Computed values

Formula  Symmetry  Method  Result
AgGa5S8  P-42m  r²SCAN  mean Bader charge (Ag) 0.45 e; mean Bader charge (Ga) 1.31 e; mean Bader charge (S) -0.88 e
At1 Br2 Tl1  No. 166  r2SCAN+rVV10  mean Bader basin volume (Tl) 33.1 Å³; mean Bader basin volume (At) 55.1 Å³; mean Bader basin volume (Br) 40.4 Å³
Li2 Pa1 Se4 Tl2  No. 12  r2SCAN+rVV10  electron mass (along b) 3.5 m_e; electron mass (at 17° from [101]) 5.7 m_e; electron mass (at 22° from [10−1]) 9.3 m_e
Ba3Sn4P6  P21/m  r2SCAN+rVV10 shifted to the HSE06 gap  refractive index at 589 nm (perpendicular to the ab plane) 3.64; refractive index at 589 nm (along a) 3.87; refractive index at 589 nm (along b) 3.90